Simulation summary

near-interface N_O plus H in an a-Al₂O₃/a-InGaZn₄O₇ stack, a-Al₂O₃ side of interface 1, d = 0.3 Å | DFT-r2SCAN (remark: one site in one model; shallow levels aren't counted; a charge that is stable in HSE06 wasn't tried in r2SCAN) | q(EF = E_VBM), a-InGaZn₄O₇: 1 e | equilibrium defect charge in the n-type limit, EF = EC of amorphous InGaZn₄O₇: 0.00 e
near-interface In_Hf in an a-HfO₂/a-InGaZn₄O₇ stack, at a depth of 0.6 Å in amorphous HfO₂ from interface 2, 7-fold coordinated by O | HISS (remark: one site in one model; shallow levels aren't counted) | q(EF = E_VBM), a-InGaZn₄O₇: 1 e | equilibrium defect charge in the n-type limit, EF = EC of amorphous InGaZn₄O₇: -1 e